Crystal & Symmetry & Case & Functional & Remark & Result \\
\hline
B20 nickel monosilicide & P213 & copper atom occupying a nickel lattice site, 1 out of 16 & r²SCAN & doubtful: the average over energy may be far from the value at the Fermi level itself, and can even change the other way & DOS near E_F (about ±0.4 eV) 0.353 states/eV per atom \\
PtAu2Zn & P4mm & aluminum atom occupying a zinc lattice site, dopant: Al, 25% & r2SCAN+rVV10 & - & DOS near E_F (about ±0.4 eV) 0.281 states/eV per atom \\
Co3ZnC & Pm-3m & - & PBEsol & - & DOS near E_F (about ±0.4 eV) 0.978 states/eV per atom; spin polarization near the Fermi level -28.43 %; maximum atom-resolved spin moment 0.366 μ_B \\
Sr4PtAg & P4/mmm & Cd substituting for Ag, 1 in 4 & HSE06 & - & DOS near E_F (about ±0.4 eV) 0.577 states/eV per atom \\
GdAuCu4 & F-43m & neutral carbon interstitial, cell size N_atoms = 24 & r²SCAN & - & DOS near E_F (about ±0.4 eV) 0.380 states/eV per atom; spin polarization near the Fermi level -5.17 %; total spin moment m_s of the cell 29 μ_B; maximum atom-resolved spin moment 6.828 μ_B \\
HfPdIn2 & P4/mmm & - & r²SCAN & - & DOS near E_F (about ±0.4 eV) 0.383 states/eV per atom \\
WPt6Zn & P4/mmm & neutral helium interstitial, cell size N_atoms = 32 & PBEsol & - & DOS near E_F (about ±0.4 eV) 0.546 states/eV per atom \\
ZrNbSe2Te2 & P2/m & - & optB88-vdW & - & DOS near E_F (about ±0.4 eV) 0.563 states/eV per atom \\
IrCu2Al9 & P4/mmm & zinc atom occupying an aluminum lattice site (site 4 of 4), 1 out of 36 & PBEsol & - & DOS near E_F (about ±0.4 eV) 0.334 states/eV per atom \\
MgAu2Ga & P63/mmc & aluminum atom occupying a gallium lattice site, 1 out of 8 & r2SCAN+D3(BJ)+SOC & - & DOS near E_F (about ±0.4 eV) 0.204 states/eV per atom \\
BaLaTe2 & R3m & strontium atom occupying a barium lattice site, 1 out of 7 & r²SCAN & - & DOS near E_F (about ±0.4 eV) 0.522 states/eV per atom \\
YScAgCu & P4mm & - & HSE03 & - & DOS near E_F (about ±0.4 eV) 0.625 states/eV per atom \\
SrIr2GaSn & Cmme & Bi substituting for Sn, 1 in 6 & r2SCAN+SOC & - & DOS near E_F (about ±0.4 eV) 0.447 states/eV per atom \\
Nb2Se & P4/nmm & - & GFN1-xTB (tight binding) & doubtful: it relaxed to a cell whose proportions differ from the given one's by over 8% & DOS near E_F (about ±0.4 eV) 1.617 states/eV per atom \\
Lu3Ru2Ge3 & Cmcm & - & r²SCAN & - & DOS near E_F (about ±0.4 eV) 0.404 states/eV per atom \\
MAX-phase V2GaC & - & - & HISS & - & DOS near E_F (about ±0.4 eV) 0.420 states/eV per atom \\